Computed values

compound  space group  case  method  remark  result
adsorbate-free hexagonal-phase La<sub>2</sub>O<sub>3</sub>(0001)  -  ordered monolayer of the thiol C18H38S (R-SH → RS* + H*, R = octadecyl, H* on a surface anion), areal density 4.99 nm⁻², 2-molecule supercell  BEEF-vdW on rev-vdW-DF2 geometries  not checked against measurements; includes a rearrangement of the surface  reaction energy per molecule (from the uncoated surface and the gas, negative if favourable) -0.57 eV
amorphous ternary oxide containing gallium and zinc in a mole ratio of 2 to 1  -  O atom (bonded to 1 Ga and 2 Zn; 3.48 Å from the defect) (the lower in shift of 2 such) at interstitial H (charge -1; as a hydroxyl; nearest metals Zn at 2.3 Å, Ga at 2.4 Å, Ga at 2.5 Å, Ga at 2.7 Å and Ga at 2.8 Å)  r²SCAN  not checked against measurements; a learned potential made the glass; metals trap two of the electrons; includes a lasting rearrangement of the glass; without the cell's charged background, about 0.2 eV higher per unit of positive charge; with the core hole its sign may differ  initial-state O 1s binding-energy shift (relative to its element's mean in the defect-free film) -0.26 eV; initial-state O 1s binding-energy shift (relative to the same atom without the defect) -0.01 eV
HZO  Pc, no. 7  Si substitutional on Hf complexed with a vacancy on the O sublattice, at an O site coordinated by 2 Hf and 1 Zr (mean distance 2.11 Å), magnetic moment 1 μB in charge state -1 and 0 μB in charge state -2  r²SCAN  it has rearranged away from the named sites; the host also self-traps holes; such values missed their lab check  emission width at 0 K (hole capture at charge -2) 0.47 eV
amorphous ternary oxide containing indium and zinc in a mole ratio of 1 to 5  -  O atom (bonded to 4 Zn; 2.86 Å from the defect) at an O vacancy holding one H (charge +1; as H on metal; the missing O was bonded to 4 Zn; nearest metals Zn at 1.9 Å, Zn at 2.0 Å, Zn at 2.0 Å, Zn at 2.6 Å and In at 3.0 Å)  LAK on r2SCAN geometries  such values missed their lab check; a learned potential made the glass  quadrupole coupling C_Q of ¹⁷O 3.81 MHz
trinickel silicide  Pm-3m, no. 221  Hf substitutional on Si  r²SCAN  not checked against measurements  solution energy (against bulk Hf and bulk Si) 0.53 eV
amorphous In-Ga-Zn oxide (In:Ga:Zn = 3:1:1)  -  O atom (bonded to 4 In; 3.07 Å from the defect) at an O vacancy holding one H (charge +1; as H on metal; the missing O was bonded to 2 In, 1 Ga and 1 Zn; nearest metals Ga at 1.8 Å, Zn at 2.3 Å, In at 2.6 Å, In at 2.9 Å and In at 3.1 Å)  r²SCAN  not checked against measurements; a learned potential made the glass; without the cell's charged background, about 0.2 eV higher per unit of positive charge; with the core hole its sign may differ  initial-state O 1s binding-energy shift (relative to its element's mean in the defect-free film) 0.28 eV; initial-state O 1s binding-energy shift (relative to the same atom without the defect) 0.17 eV
amorphous ternary oxide containing indium and zinc in a mole ratio of 1 to 2  -  O atom (bonded to 1 In and 3 Zn; 3.23 Å from the defect) at interstitial H (charge -1; as H on metal; nearest metals Zn at 1.6 Å, In at 1.9 Å, Zn at 2.1 Å, Zn at 2.6 Å and Zn at 3.2 Å)  HSE06 on r2SCAN geometries  such values missed their lab check; a learned potential made the glass; usually not the lowest form at this charge; the sign means little, as η is near 1  quadrupole coupling C_Q of ¹⁷O -1.87 MHz
gallium-doped rocksalt ZnO, dopant site fraction 12.5%, compensating cation-vacancy site fraction 6.25%  -  zero stress, one Zn<sub>39</sub>Ga<sub>6</sub>O<sub>48</sub> special quasirandom structure (SQS)  r2SCAN+rVV10  -  mean Bader charge of Zn 1.34 e; mean Bader charge of Ga 1.97 e; mean Bader charge of O -1.33 e
homoepitaxial V adatom on V(110)  -  -  PBEsol  the same calculation in r2SCAN+rVV10 missed its lab check on metal adatoms; functionals disagree on its spin  adsorption energy from the free atom (negative if bound) -4.989 eV
(0001)-oriented β-Si<sub>3</sub>N<sub>4</sub> capped with Cl and NH at respective areal densities of 6.0 and 6.0 per nm²  -  etch step (*N)2(*NH)SiCl + HF(g) → (*N)2SiClF + *NH2 (HF breaking the Si-N back bond (to *NH)), 1.50 nm² surface cell  HSE06-D3(BJ)//r2SCAN+rVV10  not checked against measurements  adsorption energy before reaction (negative if bound) -0.14 eV
reaction NiCp(NO)* → Ni(NO)* + (Cp)* on Ni/Si-terminated NiSi(111) precovered with 5.2 Cl per nm²  -  surface cell area 1.16 nm²  rev-vdW-DF2  this method missed its lab check on clean surfaces' barriers; the layer rearranges into a higher form than its reference, and a lower one may exist; the saddle has no imaginary mode on a rigid slab; the surface itself rearranges; the search may have missed a lower arrangement of the layer; a lower path may have been missed; DFT didn't follow the whole path  activation barrier from the adsorbed reactant 2.00 eV
Hf(NH<sub>2</sub>)F<sub>4</sub>(a) → Hf(NH<sub>2</sub>)F<sub>3</sub>(a) + F(a) on HfN(100)-Hf/N  -  -  optB88-vdW//rev-vdW-DF2  this method puts whole depositions too far uphill  reaction energy (each species adsorbed separately) 0.49 eV
hydroxylated α-Al2O3(0001), with 15.3 bridging OH per nm²  -  surface O atom (bonded to H, and to Mo of the adsorbate; donating an H bond to O; 0.9 Å above the adsorbate-free surface's top heavy atom) beside reacted MoCl5 (turned into Cl5HMoO (with OH from the slab, with no bond to the surface)), coverage 0.73 per nm²  PBEsol ΔSCF on r2SCAN+rVV10 geometries  its lab check passed, but had no case like this; other products may be lower  core-level O 1s binding energy (from the vacuum level of the adsorbate-free surface, calibrated to one measured line) 535.48 eV; core-level O 1s binding-energy shift (relative to the substrate's own line) 1.14 eV
interstitially incorporated Co in amorphous TeO<sub>2</sub>  -  q = +1 e, Fermi level in mid-gap, arithmetic mean over the global-minimum sites of the cells  PBEsol on r2SCAN geometries  not checked against measurements; a learned potential made the glass; charge or spin leaves the guest in some cells; this method may prefer other sites  solution energy (against bulk Co) 0.56 eV; solution energy (against a free Co atom) -5.26 eV
rutile TiO2 with 1 La for Ti and 1 Sb for Ti in 16 formula units  -  lowest arrangement found, stress-free, space group P1, the ideal rutile cell's axes a ≤ b, single domain at 0 K and fixed strain  LDA  the same calculation in r2SCAN+rVV10 missed its lab check; the rutile cell is partly reconstructed; the rutile cell can't hold a distortion that may lower it; a very soft mode makes the permittivity uncertain along one axis; functionals disagree over twofold along one direction; the cell is polar, so this may be a frozen ferroelectric's response; undoped rutile TiO2 comes out much too soft  mean static permittivity 211; static permittivity along a 106; static permittivity along b 111; static permittivity along c 415
Ru<sub>2</sub>Al<sub>3</sub>  I4/mmm, no. 139  Ar trapped at a vacancy of Al, lowest-energy Al site, Ar coordinated by 5 Ru and 9 Al  r²SCAN  rough, from a coarse k-mesh  relaxation volume 7.4 Å³
NH<sub>2</sub> on O-precovered Rh(111) (11.9 O/nm²)  -  surface cell area 1.01 nm²  rev-vdW-DF2  -  net Bader charge on the adsorbate -0.10 e; work function change on adsorption -0.68 eV; highest harmonic wavenumber of the adsorbate 3412 cm-1
gallium nitride  -  Mn substitutional on Ga complexed with F in an interstitial position, charge -1, spin 2, about Cs symmetry, nucleus: Ga with 4 N at 1.89 to 1.96 Å, 3.22 Å from the atom with the most spin, mean of 2 alike  r2SCAN on HSE06 geometries  the isotropic part lacks core polarization; in a test radical the isotropic part was over 25% off the all-electron value  isotropic ⁶⁹Ga hyperfine coupling a 11.1 MHz; axial ⁶⁹Ga hyperfine coupling b (A∥ = a + 2b) 0.68 MHz
a-SiC:H (42 at.% H, Si<sub>40</sub>C<sub>44</sub>H<sub>60</sub>)  -  reaction Si-Si + H2S → Si-SH + H-Si of one molecule with one Si-Si bond, single representative site, bond length 2.31 Å, nearest neighbors 1 H, 2 C and 1 Si for the attacked Si and 2 C and 2 Si for the leaving Si, whose other bonds lie at 103°, 113° and 114° to the breaking bond  r2SCAN on r2SCAN+rVV10 geometries  barely checked against measurements; the glass is a bond-switching model; other bonds change too; probably about 0.2 eV too low, to judge by coupled cluster on molecules  transition-state energy (relative to the free gas and the empty glass) 2.83 eV; activation barrier (from the molecule's lowest state beside the bond) 2.21 eV
amorphous oxide with a metal composition of In:Ga:Zn = 3:2:1  -  12 O atoms (those within 4 Å of the defect) at interstitial H (charge -1; as H on metal; nearest metals In at 1.9 Å, In at 2.2 Å, In at 2.7 Å, In at 2.8 Å and Ga at 2.9 Å)  r²SCAN  not checked against measurements; a learned potential made the glass; usually not the lowest form at this charge; without the cell's charged background, about 0.2 eV higher per unit of positive charge  mean initial-state O 1s binding-energy shift (relative to the same atoms without the defect) -0.10 eV
reaction Al(acac)I* → Al(acac)* + I* on Al/Cu-terminated η2-CuAl(001) (axes b < c < a)  -  acac: acetylacetonate  optB88-vdW//rev-vdW-DF2  this method puts whole depositions too far uphill  reaction energy (each species adsorbed separately) 0.36 eV
single Nb_Si defect 4.1 Å beneath the Si-terminated NbSi<sub>2</sub>(10-12) surface  -  -  r2SCAN+rVV10 on rescaled rev-vdW-DF2 geometries  the same calculation in rev-vdW-DF2 missed its lab check on pure metals  substitution energy (Nb taken from solid Nb, Si returned to solid Si) 1.87 eV
reaction Ir(C2H4)2(Cp)* → Ir(C2H4)(Cp)* + C2H4* on Ir(211) precovered with 4.4 CO per nm²  -  surface cell area 1.82 nm²  RPBE//rev-vdW-DF2  the barrier may be far too high, as the path may not begin at the reactant's lowest pose; any barrier to entering the layer is left out  energy of the transition state relative to the gas-phase reactant 0.80 eV
amorphous In-Ga-Zn oxide (In:Ga:Zn = 1:1:4)  -  Zn atom (neighbours O at 1.89, 2.01 and 2.46 Å; nearest metal Zn at 2.87 Å; 1.51 Å from the defect) with the most spin in its sphere at an O vacancy with one H 2.2 Å away (charge 0; as H on metal; the missing O was bonded to 4 Zn; the metals nearest to the vacant site are Zn at 1.5 Å, Zn at 2.3 Å, Zn at 2.9 Å, Zn at 3.1 Å and Zn at 3.2 Å)  LAK on r2SCAN geometries  a learned potential made the glass; it may ionize in a larger cell; this form is never the stable one in HSE06  net s spin on the atom (in its PAW sphere) 0.130 electrons; net p spin on the atom (in its PAW sphere) 0.065 electrons; net d spin on the atom (in its PAW sphere) -0.005 electrons
amorphous ternary oxide containing indium and zinc in a mole ratio of 5 to 1  -  O atom (neighbours Zn at 1.94 Å (which has 4 O), In at 2.02 Å (6 O), In at 2.08 Å (6 O)), pristine, quenched model 3, 1 eV broadening, energies calibrated against the measured ZnO peak  r2SCAN with half a core hole  not checked against measurements; a learned potential made the glass  peak cross-section of the O K-edge absorption (1st of 3 peaks) 0.87 Mb; peak cross-section of the O K-edge absorption (2nd of 3 peaks) 0.87 Mb; peak cross-section of the O K-edge absorption (3rd of 3 peaks) 0.45 Mb
beta-Ga2O3  C2/m  Li on Ga's site next to Zn on Ga's site, charge 0, spin 1/2, on the Ga site with 4 O at a mean 1.84 Å and the Ga site with 4 O at a mean 1.84 Å, about C1 symmetry, nucleus: O with 2 Ga at 1.87 to 1.98 Å and 1 Li at 1.93 Å, with the most spin  HSE06  -  net p spin on the atom (in its PAW sphere) 0.544 electrons
hydroxylated m-HfO<sub>2</sub>(-111) termination (per nm²: 2.3 terminal OH, 2.3 μ-OH, 2.3 H<sub>2</sub>O)  -  surface Hf atom (bonded to 7 O; 2.0 Å below the adsorbate-free surface's top heavy atom) beside reacted HCl (split into Cl (on Hf) and H (on O)), coverage = 0.76/nm2  HSE06 ΔSCF on r2SCAN+rVV10 geometries  its lab check passed, but had no case like this; other products may be lower; less sure for a transition metal in a compound  core-level Hf 4f7/2 binding-energy shift (relative to the substrate's own line) 0.28 eV
the transition state of the gas-phase protolysis SiCl(CH3)3 + CH3SH → Si(CH3)3(SCH3) + HCl  -  singlet path  ωB97X-D3(BJ)  -  Si-Cl distance (breaking bond) 2.60 Å; Si-Cl Mayer bond order (breaking bond) 0.51; H-S distance (breaking bond) 1.36 Å; H-S Mayer bond order (breaking bond) 0.89; Si-S distance (forming bond) 2.36 Å; Si-S Mayer bond order (forming bond) 0.68
aqueous etching reaction in which HF acts with ethanoic acid to split the Si–N bond of Si(NH<sub>2</sub>)<sub>2</sub>(OH)-NHSiH<sub>3</sub> (a model cluster for Si3N4)  -  associative mechanism, 3 additional explicit waters, preformed etchant complex at 1 mol/L  LC-ωPBE-D3(BJ)/SMD//B3LYP-D4  this method missed its lab check; probably overstates the barrier, as another protonated group would leave first; ωB97M-V's Si-N barriers are far below those from measured etch rates  Gibbs energy barrier at 25 °C (largest rise from the reactants or any minimum reached first) 23.6 kJ/mol; log10 of the Eyring rate per bond in s⁻¹ (25 °C, 1 mol/L of preassociated etchant) 8.7
a Ga vacancy near the interface of Al2O3 on As-terminated In0.5Ga0.5As(001)  -  2.4 Å into the In0.5Ga0.5As from interface 2, the lower As-terminated (001) face of In0.5Ga0.5As against Al2O3, at a site bonded to 4 As  HSE06  one site in one model; the defect moves or rebonds away from this site; this method missed its lab check  isotropic As-75 hyperfine coupling of the atom with the most spin (charge state +2) 218.3 MHz
reaction Ru(hfac)2(CO)2* → Ru(hfac)(CO)2* + hfac* on Ru(0001)  -  hfac: hexafluoroacetylacetonate  harmonic transition-state theory on r2SCAN+rVV10//rev-vdW-DF2  the same calculation in rev-vdW-DF2 missed its lab check on barriers; the saddle is mainly another motion than the bond's breaking  log10 of the forward rate constant in s⁻¹ (200 °C) -0.5; log10 of the forward rate constant in s⁻¹ (300 °C) 2.1; log10 of the forward rate constant in s⁻¹ (400 °C) 3.9; log10 of the backward rate constant in s⁻¹ (300 °C, per site at unit coverages) -14.3; log10 of the reaction probability per collision from the gas (300 °C) 0.0
splitting of surface-bound SiH<sub>2</sub>Cl<sub>2</sub> into surface-bound SiH<sub>2</sub>Cl and Cl on the Co/Si-terminated (100) face of CoSi already carrying 3.4 CO adsorbates per square nanometer  -  surface cell area 1.17 nm²  harmonic transition-state theory on rev-vdW-DF2  this method missed its lab check on clean surfaces' barriers; the barrier may be too high, as the path starts above the reactants' lowest state  log10 of the forward rate constant in s⁻¹ (200 °C) 5.9; log10 of the forward rate constant in s⁻¹ (300 °C) 7.1; log10 of the forward rate constant in s⁻¹ (400 °C) 8.0; log10 of the backward rate constant in s⁻¹ (300 °C, per site at unit coverages) 4.9; log10 of the reaction probability per collision from the gas (300 °C, if the layer doesn't block it) 0.0